Formula, Symmetry, System, Theory, Remark, Result
V2CaO6, "C2/m, No. 12", "F on the O site, site 4i at 0.09 0 0.73", r²SCAN with HSE06 band edges, -, unpaired-spin count for q = +1 0.00; unpaired-spin count for q = 0 1; unpaired-spin count for q = -1 0.00
alpha-Si3N4, P31c, interstitial As, r²SCAN with HSE06 band edges, further charges may be stable, unpaired-spin count for q = -3 0.00
ordered In0.5Al0.5P, "I-42d, No. 122", native P interstitial, r²SCAN with HSE06 band edges, further charges may be stable, unpaired-spin count for q = +3 0.00; unpaired-spin count for q = +1 0.00; unpaired-spin count for q = 0 1; unpaired-spin count for q = -1 0.00
w-AlN, -, Pt on the Al site, r²SCAN with HSE06 band edges, -, unpaired-spin count for q = -3 0.00
AgSbF6, Ia-3, S on F's site, r²SCAN with HSE06 band edges, further charges may be stable, unpaired-spin count for q = +1 2; unpaired-spin count for q = 0 1; unpaired-spin count for q = -1 0.00
monoclinic Nb2SrO6, -, "Cl on the O site, site 4e at 0.25 0.14 0.37", r²SCAN with HSE06 band edges, further charges may be stable, unpaired-spin count for q = +1 0.00; unpaired-spin count for q = 0 1
inverse spinel SnMg2O4, "Imma, No. 74", native Mg interstitial, r²SCAN with HSE06 band edges, further charges may be stable, unpaired-spin count for q = +2 0.00; unpaired-spin count for q = +1 1
ordered In0.5Al0.5Sb, "I-42d, No. 122", In vacancy defect, r²SCAN+rVV10 with HSE06 band edges, -, unpaired-spin count for q = -2 1; unpaired-spin count for q = -3 0.00
HgBaSe2, "Pmc21, No. 26", "Li on the Hg site, site 2b at 0.5 0.14 0.51", r²SCAN+rVV10 with HSE06 band edges, -, unpaired-spin count for q = +1 0.00; unpaired-spin count for q = 0 1; unpaired-spin count for q = -1 0.00
rhombohedral GaLaO3, -, La vacancy defect, r²SCAN with HSE06 band edges, further charges may be stable, unpaired-spin count for q = +3 0.00; unpaired-spin count for q = +1 0.00; unpaired-spin count for q = -2 1; unpaired-spin count for q = -3 0.00
ordered PbZr0.5Ti0.5O3, "P4mm, No. 99", Co on the Zr site, r²SCAN with HSE06 band edges, further charges may be stable, unpaired-spin count for q = +1 2; unpaired-spin count for q = -1 4; unpaired-spin count for q = -2 3; unpaired-spin count for q = -3 2
Ti3GeO8, "C222, No. 21", "Nb on the Ti site, site 4k at 0.25 0.25 0.75", r²SCAN with HSE06 band edges, further charges may be stable, unpaired-spin count for q = +1 0.00; unpaired-spin count for q = 0 1
ordered Ba0.5Sr0.5SnSe2, "P2/m, No. 10", "Sn vacancy defect, site 1f at 0 0.5 0.5", r²SCAN+rVV10 with HSE06 band edges, "further charges may be stable; By its imaginary polar vibration the perfect crystal would distort at 0 K, and these numbers are for the undistorted form", unpaired-spin count for q = -1 1; unpaired-spin count for q = -2 0.00
4H-ZnS, P63mc, "S vacancy, site 2b at 1/3 2/3 0.44", r²SCAN with HSE06 band edges, -, unpaired-spin count for q = +2 0.00; unpaired-spin count for q = 0 0.00; unpaired-spin count for q = -1 1; unpaired-spin count for q = -2 0.00
Cu2BeSnSe4, I-4, Cu on Be's site, r²SCAN with HSE06 band edges, further charges may be stable, unpaired-spin count for q = +1 2; unpaired-spin count for q = -1 0.00
W2CuBiO8, "P-1, No. 2", Nb on the W site, r²SCAN with HSE06 band edges, further charges may be stable, unpaired-spin count for q = 0 1; unpaired-spin count for q = -1 0.00